When In2Se5 in I4/m is calculated with PET-OMAD-S (machine-learned potential), the shear modulus (Hill average) is 19.48 GPa, the Young's modulus (Hill average) is 44.94 GPa, the elastic constant C11 is 51.96 GPa, the elastic constant C12 is -2.22 GPa, the elastic constant C13 is 7.21 GPa and the elastic constant C33 is 71.47 GPa.

We ran PET-OMAD-S (machine-learned potential) on CuSnAsTe in R3m (remark: without LO-TO splitting) and found that its top optical phonon is 228 cm-1.

When Cs2PbBr4 in C2/m (biaxially strained by -1% in the (010) plane) is calculated with DFT-PBEsol, the volume is 38.1 Å³/atom.

We ran DFT-r2SCAN on In2SbAs in P3m1 (remark: without LO-TO splitting) and found that its top optical phonon is 204 cm-1.

When Pb2CdSe3 in P-3m1 is calculated with DFT-PBEsol, the mean electron mass is 0.22 m_e.

We ran DFT-r2SCAN on Zr2CuGe in P4/mmm (remark: without LO-TO splitting) and found that its top optical phonon is 258 cm-1.

When YScIn2N4 in I-4m2 (biaxially strained by +1.5% in the (001) plane) is calculated with DFT-r2SCAN, the strain normal to the (001) plane is -1.207 %.

When Ga3AlP2As2 in Cmm2 is calculated with DFT-r2SCAN, the volume is 21.5 Å³/atom.